Computed values

1. Pb16Sr5Ba3 (space group Pm, monoclinic): PBEsol density of states within about 0.4 eV of the Fermi energy 0.474 states/eV per atom
2. V2Se (space group P4/nmm, tetragonal): LDA density of states within about 0.4 eV of the Fermi energy 0.781 states/eV per atom
3. HfPd2Te6 (space group R-3): PBEsol density of states within about 0.4 eV of the Fermi energy 0.554 states/eV per atom, polycrystalline shear modulus in the Voigt-Reuss-Hill approximation 10.91 GPa, Hill-averaged Young's modulus 30.19 GPa, highest Γ-point phonon frequency of the simulation cell 174.1 cm-1, Voigt-Reuss-Hill Poisson ratio ν_VRH 0.384, longitudinal wave velocity of the polycrystalline aggregate 2.656 km s⁻¹
4. PbFe (space group Cmmm, orthorhombic): PBEsol density of states within about 0.4 eV of the Fermi energy 0.818 states/eV per atom, spin polarisation near the Fermi level -27.35 %, highest Γ-point phonon frequency of the simulation cell 233.5 cm-1, highest spin magnetic moment among all atomic sites 2.314 μB
5. GaTlLa4Mg2N2 (space group I4/mmm, tetragonal): optPBE-vdW density of states within about 0.4 eV of the Fermi energy 0.498 states/eV per atom, polycrystalline shear modulus in the Voigt-Reuss-Hill approximation 41.98 GPa, Hill-averaged Young's modulus 104.5 GPa, highest Γ-point phonon frequency of the simulation cell 390.4 cm-1, Voigt-Reuss-Hill Poisson ratio ν_VRH 0.245, longitudinal wave velocity of the polycrystalline aggregate 4.420 km s⁻¹
6. Ga6PN3Sb2 (space group Cm, monoclinic): r2SCAN density of states within about 0.4 eV of the Fermi energy 0.202 states/eV per atom, highest Γ-point phonon frequency of the simulation cell 679.0 cm-1
7. Au2Ni4MnMgN2 (space group I4/mmm, tetragonal): PBEsol (remark: not the ground state) density of states within about 0.4 eV of the Fermi energy 0.606 states/eV per atom, spin polarisation near the Fermi level -11.03 %, polycrystalline shear modulus in the Voigt-Reuss-Hill approximation 72.85 GPa, Hill-averaged Young's modulus 194.3 GPa, highest Γ-point phonon frequency of the simulation cell 626.0 cm-1, highest spin magnetic moment among all atomic sites 2.782 μB
8. Sc8Te7S5 (space group C2, monoclinic), at the lattice parameters of Sc8Se7S5: BEEF-vdW density of states within about 0.4 eV of the Fermi energy 0.118 states/eV per atom
9. Ni5V (space group Cmmm, orthorhombic): optB86b-vdW density of states within about 0.4 eV of the Fermi energy 1.131 states/eV per atom
10. Ta3ZnB8 (space group P6/mmm, hexagonal): r²SCAN+SOC density of states within about 0.4 eV of the Fermi energy 0.233 states/eV per atom
11. TiPbS2Se2 (space group P3m1, trigonal): r²SCAN+rVV10 density of states within about 0.4 eV of the Fermi energy 0.243 states/eV per atom
12. PtTa2 (space group P4/nmm, tetragonal): optB88-vdW density of states within about 0.4 eV of the Fermi energy 0.792 states/eV per atom
13. Al6Ga3ZrHf2 (space group Fmmm, orthorhombic), P = 2 GPa: rMS-RPBEl density of states within about 0.4 eV of the Fermi energy 0.309 states/eV per atom
14. alpha-Sn (space group Fd-3m): r2SCAN density of states within about 0.4 eV of the Fermi energy 0.054 states/eV per atom
15. PtRh2Mo (space group Cmmm, orthorhombic): HSE06 density of states within about 0.4 eV of the Fermi energy 0.904 states/eV per atom
16. hexagonal titanium diboride: LDA density of states within about 0.4 eV of the Fermi energy 0.143 states/eV per atom